[LAK on r2SCAN geometries] amorphous In-Ga-Zn-O (In:Ga:Zn = 4:1:1), In atom (bonded to 6 O at 2.11 to 2.63 Å), defect-free, quenched sample 5 (remark: such values missed their lab check, which had only other elements; a learned potential made the glass): quadrupole coupling C_Q of ¹¹⁵In = 197 MHz
[DFT (r2SCAN)] amorphous In-Ga-Zn-O (In:Ga:Zn = 5:1:6), In atom (bonded to 5 O; 3.99 Å from the defect) at an O vacancy (charge 0; the missing O was bonded to 2 In and 2 Zn; nearest metals In at 1.7 Å, Zn at 1.7 Å, In at 2.4 Å, Zn at 2.7 Å and Zn at 3.1 Å) (remark: such values missed their lab check, which had only other elements; a learned potential made the glass): quadrupole coupling C_Q of ¹¹⁵In = 115 MHz, field-gradient asymmetry η = 0.38
[HSE06 on r2SCAN geometries] amorphous In-Ga-Zn-O (In:Ga:Zn = 2:1:3), In atom (bonded to 6 O; 2.50 Å from the defect) at interstitial H (charge -1; as a hydroxyl; nearest metals In at 2.5 Å, In at 2.5 Å, Zn at 2.9 Å, In at 2.9 Å and Zn at 3.0 Å) (remark: such values missed their lab check, which had only other elements; a learned potential made the glass; metals trap two of the electrons, and in HSE06 such forms are almost never as stable as charge +1; includes a lasting rearrangement of the glass): quadrupole coupling C_Q of ¹¹⁵In = 162 MHz
[LAK on r2SCAN geometries] amorphous oxide of In and Ga in the atomic ratio 3:1, In atom (bonded to 4 O; to 5 O without the defect; 2.33 Å from the defect) at an O vacancy (charge +2; the missing O was bonded to 3 In and 1 Ga; nearest metals Ga at 2.0 Å, In at 2.3 Å, In at 2.7 Å, In at 2.8 Å and In at 3.1 Å) (remark: such values missed their lab check, which had only other elements; a learned potential made the glass): quadrupole coupling C_Q of ¹¹⁵In = 241 MHz